r2SCAN-D4//ωB97X-D3(BJ) predicts that the gas-phase dissociative electron attachment e⁻ + SnHEt3 → SnEt3⁻ + H (remark: not checked against measurements) has a thermochemical threshold energy at 0 K of 1.51 eV.
PBE0-D3(BJ)//ωB97X-D3(BJ) gives the gas-phase dissociative ionization e⁻ + Ru(acac)(cod) → Ru(cod) + acac⁺ (rearranged) + 2 e⁻ (acac: acetylacetonato, cod: 1,5-cyclooctadiene) (remark: not checked against measurements) a thermochemical threshold energy at 0 K of 12.52 eV.
B2GP-PLYP-D3(BJ)//ωB97X-D3(BJ) predicts that the reaction WO2S(g) + e⁻ → WOS⁺(g) + O(g) + 2e⁻ (remark: not checked against measurements; spin-contaminated) has a thermochemical threshold energy at 0 K of 14.92 eV.
r2SCAN-D4//ωB97X-D3(BJ) predicts that the gas-phase ion-pair formation e⁻ + Ni(CO)3(NH3) → Ni(CO)3⁻ + NH3⁺ + e⁻ (remark: not checked against measurements) has a thermochemical threshold energy at 0 K of 9.25 eV.
B2GP-PLYP-D3(BJ)//ωB97X-D3(BJ) gives the gas-phase dissociative ionization e⁻ + GeCl3(SMe) → GeCl2(SMe)⁺ + Cl + 2 e⁻ (remark: not checked against measurements) a thermochemical threshold energy at 0 K of 11.36 eV.
PBE0-D3(BJ)//ωB97X-D3(BJ) gives the gas-phase electron-impact dissociative ionization e + W(C2H4)(CO)4 → W(C2H4)(CO)3⁺ + CO + 2e (remark: not checked against measurements) a thermochemical threshold energy at 0 K of 9.75 eV.
B2GP-PLYP-D3(BJ)//ωB97X-D3(BJ) predicts that the gas-phase dissociative electron attachment e⁻ + Ni(acac) → Ni + acac⁻ (acac: acetylacetonato) (remark: not checked against measurements) has a thermochemical threshold energy at 0 K of 1.36 eV.
B2GP-PLYP-D3(BJ)//ωB97X-D3(BJ) gives the gas-phase dissociative ionization e⁻ + SnHI3 → SnHI2⁺ + I + 2 e⁻ (remark: not checked against measurements) a thermochemical threshold energy at 0 K of 10.05 eV.
CCSD(T)//ωB97X-D3(BJ) gives O⁻ production by DEA to gas-phase MoO2F2 with MoOF2 as the neutral fragment (remark: not checked against measurements; some of this molecule's thresholds have a large triples correction) a thermochemical threshold energy at 0 K of 5.03 eV.
B2GP-PLYP-D3(BJ)//ωB97X-D3(BJ) gives the gas-phase dissociative ionization e⁻ + BH3(OH2) → BH2(OH2) + H⁺ + 2 e⁻ (remark: not checked against measurements) a thermochemical threshold energy at 0 K of 17.89 eV.
ωB97M-V//ωB97X-D3(BJ) gives F atom elimination from GaF3 upon gas-phase electron capture to leave the GaF2⁻ anion (remark: not checked against measurements) a thermochemical threshold energy at 0 K of 2.14 eV.
ωB97M-V//ωB97X-D3(BJ) gives the gas-phase dissociative ionization e⁻ + GeH2(vinyl) → GeH(vinyl)⁺ (rearranged) + H + 2 e⁻ (remark: not checked against measurements) a thermochemical threshold energy at 0 K of 9.51 eV.
r2SCAN-D4//ωB97X-D3(BJ) gives the gas-phase dissociative ionization e⁻ + Ta(NEtMe)2 → Ta(NEtMe) + NEtMe⁺ (rearranged) + 2 e⁻ (remark: not checked against measurements) a thermochemical threshold energy at 0 K of 9.22 eV.
B2GP-PLYP-D3(BJ)//ωB97X-D3(BJ) predicts that the gas-phase dissociative electron attachment e⁻ + GeH2(AsH3) → GeH(AsH3) + H⁻ (remark: not checked against measurements) has a thermochemical threshold energy at 0 K of 2.35 eV.
B2GP-PLYP-D3(BJ)//ωB97X-D3(BJ) gives the gas-phase dissociative electron attachment e⁻ + AlH2(NMe2) → AlH(NMe2)⁻ + H (remark: not checked against measurements) a thermochemical threshold energy at 0 K of 2.63 eV.
ωB97M-V//ωB97X-D3(BJ) predicts that the dissociative (e,2e) ionization of gas-phase WF4(NH2) to NH2⁺ and neutral WF4 (remark: not checked against measurements) has a thermochemical threshold energy at 0 K of 14.66 eV.
B2GP-PLYP-D3(BJ)//ωB97X-D3(BJ) gives the gas-phase ion-pair formation e⁻ + HSCH2CH2SH → CH2SH⁺ + CH2SH⁻ + e⁻ (parent molecule: 1,2-ethanedithiol) (remark: not checked against measurements) a thermochemical threshold energy at 0 K of 10.26 eV.
CCSD(T)//ωB97X-D3(BJ) gives the gas-phase dissociative electron attachment e⁻ + N2H2 → NH⁻ + NH (parent molecule: diazene) (remark: not checked against measurements) a thermochemical threshold energy at 0 K of 4.86 eV.
PBE0-D3(BJ)//ωB97X-D3(BJ) gives the gas-phase dissociative ionization e⁻ + VO(OiPr) → VO⁺ + OiPr + 2 e⁻ (remark: not checked against measurements) a thermochemical threshold energy at 0 K of 11.25 eV.
ωB97M-V//ωB97X-D3(BJ) predicts that the gas-phase dissociative electron attachment e⁻ + IrOBr3 → IrOBr2⁻ + Br (remark: not checked against measurements) has a thermochemical threshold energy at 0 K of -1.37 eV.
B2GP-PLYP-D3(BJ)//ωB97X-D3(BJ) predicts that the gas-phase DEA reaction e⁻ + NCl → N + Cl⁻ (remark: not checked against measurements) has a thermochemical threshold energy at 0 K of -0.86 eV.
PBE0-D3(BJ)//ωB97X-D3(BJ) predicts that the gas-phase dissociative ionization e⁻ + Ni(CO)2(NCMe) → Ni(CO)2 + MeCN⁺ + 2 e⁻ (NCMe: acetonitrile) (remark: not checked against measurements) has a thermochemical threshold energy at 0 K of 12.79 eV.
r2SCAN-D4//ωB97X-D3(BJ) predicts that the formation of the BCl2⁺/GeH3⁻ ion pair in electron collisions with free B(GeH3)Cl2 molecules (remark: not checked against measurements) has a thermochemical threshold energy at 0 K of 9.11 eV.
CCSD(T)//ωB97X-D3(BJ) predicts that the reaction NbO2Br(g) + e⁻ → NbO2⁺(g) + Br(g) + 2e⁻ (remark: not checked against measurements; some of this molecule's thresholds have a large triples correction) has a thermochemical threshold energy at 0 K of 11.83 eV.